First-principles data

Compound & Space group & System & Method & Mean lattice thermal conductivity at 300 K by the Boltzmann equation in a learned potential [W/(m K)] & Lattice thermal conductivity in its best direction at 300 K by the Boltzmann equation in a learned potential [W/(m K)] & Lattice thermal conductivity in its worst direction at 300 K by the Boltzmann equation in a learned potential [W/(m K)] & Ratio of the best direction's lattice thermal conductivity to the worst's at 300 K by the Boltzmann equation in a learned potential & Mean lattice thermal conductivity with one isotope of each element at 300 K by the Boltzmann equation in a learned potential [W/(m K)] & Mean width of the phonons, as a share of their frequency, at 300 K by the Boltzmann equation in a learned potential [%] & expt. \\
\hline
Be₂Ge₃O₈ & P2/m & temperature: 300 & Boltzmann equation in PET-MAD, on a structure that the potential relaxed and DFT didn't & 27.13 & 42.08 & 16.68 & 2.52 & 28.31 & 1.00 & - \\
BeMg₃Se₄ & I4̄2m & temperature: 300 & Boltzmann equation in PET-MAD, on a structure that the potential relaxed and DFT didn't & 20.36 & 20.99 & 19.11 & 1.10 & 22.30 & 0.63 & - \\
Pt₃Ca₂O₈ & R3̄m & temperature: 300 & Boltzmann equation in PET-MAD, on a structure that the potential relaxed and DFT didn't & 21.83 & 26.01 & 13.48 & 1.93 & 22.05 & 0.77 & - \\
Al₂O₃ (aluminum oxide) & R3̄c & temperature: 300 & Boltzmann equation in PET-MAD, on a structure that the potential relaxed and DFT didn't & 31.10 & 33.62 & 29.85 & 1.13 & 31.15 & 0.84 & thermal conductivity 40 W/(m K) (α, approximate) \\
CuInTe2 & P-4m2 & temperature: 300 & Boltzmann equation in PET-MAD, on a structure that the potential relaxed and DFT didn't & 9.71 & 10.31 & 8.50 & 1.21 & 9.85 & 1.39 & CuInTe2 (chalcopyrite, I-42d): thermal conductivity 4.9 W/(m K) (300 K) \\
CdCsSb & P6₃/mmc & temperature: 300 & Boltzmann equation in PET-MAD, on a structure that the potential relaxed and DFT didn't & 2.08 & 2.57 & 1.09 & 2.35 & 2.09 & 1.60 & - \\
Bi₈Sn₂AuCo₉Zr₆Hf₄ & P4̄ & temperature: 300 & Boltzmann equation in PET-MAD, on a structure that the potential relaxed and DFT didn't & 5.91 & 7.69 & 5.02 & 1.53 & 5.95 & 0.66 & - \\
Cu₂GeO₄ & I4₁/amd & temperature: 300 & Boltzmann equation in PET-OMat, on a structure that the potential relaxed and DFT didn't & 13.72 & 18.79 & 3.56 & 5.28 & 13.95 & 1.30 & - \\